revPBE run on RTP (RbTiO(PO4)) finished: c33 = 125 GPa, c44 = 45.9 GPa, c66 = 40.3 GPa
r2SCAN+D4 run on EuPO4 (P21/c) finished: c33 = 202 GPa, c44 = 55.4 GPa, c66 = 53.3 GPa